Bi2 Sb2 Se3 Te3 [Cm, #8], (010) surface, t_film = 8.4 Å by PBE -> average distance from each atom to its closest neighbor 2.728 angstrom, film thickness measured between the outermost atomic centers 9.537 angstrom, minimum interatomic distance 2.567 angstrom
face-centered cubic platinum, (001) surface, t_film = 15.6 Å by LDA -> average distance from each atom to its closest neighbor 2.728 angstrom, film thickness measured between the outermost atomic centers 13.50 angstrom, minimum interatomic distance 2.709 angstrom